DFT results

Calculations on N-doped monoclinic ZrO2 (P21/c) with N on 3.12% of anion sites and charge-compensating vacancies on 1.56% of O sites (Zr32O61N2 supercell in its lowest-energy orientation, clamped to the -2% biaxially strained (111) plane of the polar phase) with DFT-PBEsol (remark: not checked against measurements; the monoclinic phase is strongly distorted) yield a pseudocubic short-axis length of 5.063 angstrom, an intermediate axis length of the pseudocubic unit cell of 5.158 angstrom and a maximum pseudocubic lattice parameter of 5.341 angstrom.
With ωB97M-V/SMD//B3LYP-D4 with 12 explicit outer waters, we obtain for the reaction of [PdCl(H2O)3]⁺ with Cl⁻ in water to give dissolved [PdCl2(H2O)2] and H2O (remark: this method missed its lab check; the method's mean absolute error on like measurements is 1.8 log units) a log10 K_assoc at T = 25 °C of 2.8 and a standard molar Gibbs energy of reaction at 25 °C of -15.8 kJ/mol.
Calculations on pseudomorphic Rh/Mo(110) (2 ML coverage) with r²SCAN+rVV10 yield a work function, φ of 5.06 eV, a minimum interatomic distance between the first monolayer and substrate Mo of 2.64 angstrom, a Bader charge per atom in the first layer of -0.27 e, an unsigned Hirshfeld spin moment per atom in the outermost layer of 1.16 μB and a surface-layer d-band centre with respect to the Fermi level of -1.75 eV.
Calculations on vacancy-compensated Ga-doped Hf0.5Zr0.5O2 (monoclinic, P21/c) with 6.25% Ga on cation sites and 1.56% vacancies on O sites (εxx = εyy = -1% referred to the polar phase's (111) plane, this phase's own lowest-energy orientation, one SQS realization, Hf15Zr15Ga2O63) with r²SCAN+rVV10 (remark: the monoclinic phase is strongly distorted) yield a volume per cation of 34.45 Å3 and an average in-plane stress (positive = tensile, negative = compressive) of 0.4 GPa.
With HSE06 at r²SCAN's lattice, we obtain for a vacancy of Hf next to interstitial H in monoclinic HfO2 (space group P21/c) (charge -3, C1 symmetry, local vibrational mode: the highest of 2, mainly a stretch of O-H) (remark: rough, as the stretch pulls hard on its neighbours) a harmonic wavenumber of 3428 1/cm.
With PBEsol on r²SCAN+rVV10 geometries, we obtain for a free-standing (100)-cut slab of Pbca TiO2 (brookite) containing 6 layers of metal atoms (reference cell for hkl: 9.2 × 5.4 × 5.1 Å, adsorbate loading per face: 3 H2O per 28 Å²) (remark: the same calculation in r2SCAN+rVV10 missed its lab check) a surface energy γ (mean of both faces, relative to the crystal and free H2O at 0 K) of -0.68 J/m^2 and a reaction energy per H2O taken up by the bare film (negative if exothermic) of -0.977 eV.
With RPBE//r²SCAN+rVV10, we obtain for the ligand transfer O* + SF4 → O-SF3* + F*, which hands F to a top Sn atom (originally bonded to 5 O) on (110)-oriented rutile SnO2 with a bare surface (periodic surface cell, 1.29 nm² in area) (remark: not checked against measurements; sensitive to the slab's thickness) a reaction energy relative to the separated reactants of -0.91 eV.
Calculations on the aq. reaction producing H2O + GeH2Cl(GeH3) from HCl + GeH2(OH)(GeH3) (undissociated solutes at 1 mol L⁻¹ in pure water, no explicit solvent molecules) with DLPNO-CCSD(T)/CBS//B3LYP-D4 plus ωB97M-V/SMD solvation (remark: checked against only a few measurements) yield a reaction free energy at 25 °C of -54.1 kJ/mol.
With rev-vdW-DF2, we obtain for the reaction Ni(cyclo[CCHCHCHCH])(NO)* → Ni(NO)* + cyclo[CCHCHCHCH]* on Si-terminated NiSi2(111) a transition-state Ni–C bond length for the bond being broken of 2.86 angstrom, an absolute value of the transition-state imaginary frequency, frozen slab of 56 1/cm, a net charge on the adsorbate at the saddle point (Bader partitioning) of -0.95 e and a zero-point vibrational energy correction to the forward reaction barrier of -0.06 eV.
With r²SCAN+rVV10 on rescaled r²SCAN geometries, we obtain for sulfur trapped by the cobalt vacancy in cubic CoAl (space group Pm-3m, #221) (S adjacent to 8 Al and 6 Co, including the cost of creating the Co vacancy, relative to gas-phase S2 and pure cobalt) (remark: not checked against measurements; run without spin, though r2SCAN would give the crystal moments) an E_sol (no ZPE) of 2.59 eV and an E_sol incl. r2SCAN ZPE of 2.60 eV.
Calculations on an H atom (nearest O at 0.990 and 2.41 Å; its O has Ga at 1.96 Å (which has 5 O), In at 2.18 Å (6 O), Zn at 2.29 Å (5 O)) at an O vacancy holding two H (charge +1; as one H on metal and a hydroxyl; the missing O was bonded to 2 Ga and 2 Zn; nearest metals Zn at 1.7 Å, Ga at 1.9 Å, Ga at 2.3 Å, Zn at 2.5 Å and Ga at 3.4 Å) in amorphous oxide with a metal composition of In:Ga:Zn = 1:3:2 with HSE06 on r²SCAN geometries (remark: not checked against measurements; a learned potential made the glass; it may ionize in a larger cell; this form is never the stable one in HSE06) yield an A_iso(¹H) of -22.1 MHz, a smallest-magnitude principal value of the ¹H hyperfine tensor of 24.6 MHz, a principal hyperfine parameter Aii of ¹H (second largest in magnitude) of -42.9 MHz and a largest-magnitude eigenvalue of the ¹H hyperfine matrix of -48.0 MHz.
With PBE0-D3(BJ)//ωB97X-D3(BJ), we obtain for gaseous Rh(hfac)(C2H4) (name: (ethylene)(hexafluoroacetylacetonato)rhodium) (remark: not checked against measurements) a vertical ionisation energy (VIE) of 7.99 eV, an adiabatic ionisation energy of 7.83 eV, a vertical electron affinity (VEA) of 1.42 eV, an adiabatic EA of 1.88 eV and a first VDE of the corresponding monoanion of 2.30 eV.
With harmonic transition-state theory on r²SCAN+rVV10//rev-vdW-DF2, we obtain for CH3OH(a) → CH3O(a) + H(a) on TiN(100)-N/Ti (remark: the same calculation in rev-vdW-DF2 missed its lab check on barriers) a log10 k_fwd (s⁻¹) at 200 °C of 10.0, a log10 k_fwd (s⁻¹) at 300 °C of 10.4, a log10 k_fwd (s⁻¹) at 400 °C of 10.7, a log₁₀(k_−1/s⁻¹), reverse step, per site with θ = 1 for each reacting adsorbate, T = 300 °C of 4.8 and a log10 γ at 300 °C, γ = reaction probability per gas-surface collision of 0.0.
Calculations on a Cl atom (in BCl2; bonded to B; accepting an H bond from O; one of 2 alike) of the adsorbed product of the step O-H* + BCl3 → O-BCl2* + HCl on surface-hydroxylated (0001) α-Al2O3 (areal density of bridging OH = 15.3 nm⁻²) (at a coverage of 0.73/nm²) with HSE06 ΔSCF on r²SCAN+rVV10 geometries (remark: not checked against measurements; the product may have lower forms) yield a ΔBE(Cl 2p3/2) vs. Cl bonded to B in BCl3(g) of -2.08 eV.
With PBE0-D3(BJ)//ωB97X-D3(BJ), we obtain for the gas-phase dissociative ionization e⁻ + TiEtCl2 → TiEtCl + Cl⁺ + 2 e⁻ (remark: not checked against measurements) a thermochemical threshold at 0 K of 17.77 eV.
Calculations on the hafnium–bismuth neutral-atom pair in isolation (lowest-energy state found, separate α and β spatial orbitals) with scalar-relativistic r²SCAN yield a S² expectation value at an internuclear distance of 1.6 Å of 0.96, a S² expectation value at an internuclear distance of 1.8 Å of 1.14, a S² expectation value at an internuclear distance of 2 Å of 0.84, a S² expectation value at an internuclear distance of 2.2 Å of 0.77 and a S² expectation value at an internuclear distance of 2.4 Å of 0.79.
Calculations on one NH3 molecule in borophosphosilicate glass (Si28B6P4O75, B:P:Si = 3:2:14) (at the limiting constriction of one cell, ringed by 8 Si, 1 B, 2 P and 11 O atoms, centre 2.25 Å from the nearest atom of the unperturbed matrix, nearest contact H–O at 2.10 Å, in the transition state) with r²SCAN+rVV10 (remark: the glass is a bond-switching model; the barrier is only a lower bound for its path; a lower path may be missing) yield an ω_harm of the guest (highest mode, fixed host) of 3640 1/cm, a harmonic vibrational frequency of the guest's 2nd highest mode with the glass atoms frozen of 3590 1/cm, a 3rd highest guest harmonic frequency in the frozen-host approximation of 3470 1/cm, a 4th highest harmonic frequency from the guest-only partial Hessian of 1640 1/cm, a 5th highest harmonic frequency from the guest-only partial Hessian of 1600 1/cm and a 6th highest harmonic frequency from the guest-only partial Hessian of 1010 1/cm.
With r²SCAN+rVV10, we obtain for HNMe2 adsorbed on bare In0.5Ga0.5As(110) (coverage 0.69 per nm², intact) (remark: the alloy is an ordered stand-in) a Q_Bader(adsorbate), net of 0.09 e and an adsorbate-induced shift of the vacuum level of -0.62 eV.
With DFT-r2SCAN, we obtain for monoclinic P21/c HfO2 doped with 6.25% Ce on the cation sites (εxx = εyy = +1% referred to the polar phase's (001) plane, this phase's own lowest-energy orientation, one SQS realization, Hf30Ce2O64) (remark: not checked against measurements) a pseudocubic short-axis length of 5.109 angstrom, an intermediate axis length of the pseudocubic unit cell of 5.260 angstrom and a maximum pseudocubic lattice parameter of 5.321 angstrom.
With ωB97M-V/SMD//B3LYP-D4, we obtain for neutral Ge–Sn bond hydrolysis in GeH2(OH)–SnH3 (GeSn cluster model) in water (model with 3 extra explicit waters, reacting directly in pure water without forming an adduct) (remark: this method missed its lab check) a ΔG of the reactant complex vs. separated reactants (25 °C) of 16.5 kJ/mol, a free energy of TS1 (forming Ge-O, breaking Ge-Sn) relative to isolated reactants at 25 °C of 120.2 kJ/mol, a Gibbs free energy of the intermediate (bond cleaved, new group on the central atom) relative to the separated reactants at 25 °C of 112.4 kJ/mol, a relative Gibbs energy of TS2 (hydrogen transfer, 25 °C, separated reactants as zero) of 118.5 kJ/mol and a relative Gibbs energy of the post-reaction complex (25 °C, separated reactants as zero) of 24.8 kJ/mol.
With r²SCAN+rVV10, we obtain for a Mn adatom on Ta(110) (remark: this method missed its lab check on metal adatoms) an energy change on adsorbing an isolated atom on the surface (negative if bound) of -3.480 eV.
Calculations on the etch step (*O)3SiF + H2S(g) → (*O)2SiF(SH) + *OH (H2S breaking the Si-O back bond) on hydroxylated α-cristobalite SiO2(101) (4.9 OH/nm², single silanols) (simulation box with 1.63 nm² in-plane area) with r²SCAN+rVV10 (remark: charges from the smooth valence density) yield a q_Bader(TS) summed over the atoms from the gas of 0.01 e and a Σq_Bader (gas-derived atoms, products adsorbed) of 0.02 e.
With DFT-HSE06, we obtain for monoclinic (P21/c) ZrO2 with Te on 12.5% of the cation sites (stress-free, one quasi-random Zr28Te4O64 cell) an average clamped static dielectric constant of 24.9, a smallest eigenvalue of the static εr tensor at zero strain change of 18.8, a middle eigenvalue of the static dielectric tensor at fixed strain of 23.8 and a largest principal static εr at constant strain of 32.2.
With transition-state theory on ωB97M-V//PBE0-D3(BJ) with Lindemann falloff, we obtain for the gas-phase reaction Ru(CH2CHCH2)2(cod) → Ru(cyclo[CH2CH2CHCHCH2CHCHCH])(CH2CHCH2) + CH3CHCH2 (cod: 1,5-cyclooctadiene) (remark: this method missed its lab check on main-group rates) a log10 of the first-order rate constant in s⁻¹ at 300 °C under 100 Pa of N2 of -9.8.
With DFT-r2SCAN, we obtain for a Zn atom (bonded to 4 O; 2.52 Å from the defect) at an O vacancy holding two H (charge +2; as one H on metal and a hydroxyl; the missing O was bonded to 3 In and 1 Ga; nearest metals In at 2.1 Å, In at 2.2 Å, Ga at 2.3 Å, In at 2.4 Å and Ga at 3.4 Å) in InGaZnO4 with an amorphous structure (remark: such values missed their lab check; a learned potential made the glass) a C_Q(⁶⁷Zn) of 15.8 MHz and an asymmetry parameter of the nuclear quadrupole interaction of 0.83.
Calculations on an added N atom (bonded to 1 Zn at 1.93 Å, 1 Ga at 1.94 Å and 2 Al at 1.95 to 2.03 Å; 1.2 Å into the amorphous Al2O3 from the interface) at an O vacancy with 2 N in place of 2 O beside it (charge 0; 1.3 Å into the amorphous Al2O3 from the interface) in a stack of non-crystalline Al2O3 layer over a non-crystalline InGaZn4O7 underlayer with DFT-HSE06 (remark: one small model of the interface; includes a wider rearrangement of the stack; atoms move off their sites) yield a N IAO charge (ground state) of -1.13 e.
With optB88-vdW//rev-vdW-DF2, we obtain for scission of surface-bound Ni(PF3)3 into surface-bound Ni(PF3)2 and PF3 on the Ni/Si termination of NiSi(111) (remark: the same calculation in rev-vdW-DF2 missed its lab check; an earlier saddle may be higher) an activation barrier relative to the adsorbed reactant of 0.52 eV.
With r²SCAN ΔSCF on r²SCAN+rVV10 geometries, we obtain for a Hf atom (bonded to 4 N, and to 2 Si of the surface) of intact adsorbed Hf(NMe2)4 on bare, unpassivated (001) surface of the C54 polymorph of TiSi2 (at a coverage of 0.64/nm²) (remark: its lab check passed, but had no case like this; the thin slab distorts; the surface is metastable, as it has a lower form; its calibration, in a metal, may not carry over; less sure for a transition metal in a compound) a BE(Hf 4f7/2) relative to the Fermi edge with single-line experimental calibration of 15.44 eV.
Calculations on CHNH2 adsorbed on the Mo(110) surface with optB88-vdW//rev-vdW-DF2 (remark: the same calculation in rev-vdW-DF2 missed its lab check) yield an E_f [CH4(g)/NH3(g)/H2(g) reference] of 0.32 eV.
With rev-vdW-DF2, we obtain for scission of surface-bound Al(CH3)3Cl into surface-bound Al(CH3)2Cl and CH3 on the Al/Ir termination of IrAl(110) a transition-state Al–C bond length for the bond being broken of 2.77 angstrom, an absolute value of the transition-state imaginary frequency, frozen slab of 22 1/cm, a net charge on the adsorbate at the saddle point (Bader partitioning) of -0.28 e and a zero-point vibrational energy correction to the forward reaction barrier of -0.01 eV.
With rev-vdW-DF2, we obtain for CH3N adsorbed on the Ni(111) surface an adsorbate net charge from Bader charge analysis of -0.52 e, a work function shift on adsorption at 1 adsorbate per 0.85 nm² of -0.58 eV and a highest harmonic wavenumber of the adsorbate of 2991 1/cm.
With PBEsol (partly with r²SCAN force constants) + T-matrix and Boltzmann transport, we obtain for N-site P in wurtzite AlN (space group P63mc, #186) (1 × 10²⁰ neutral defects per cubic centimeter) (remark: the same calculation in r2SCAN missed its lab check) a κL (⊥ c, 300 K) of 166 W/mK and a c-axis lattice thermal conductivity κL at 300 K of 159 W/mK.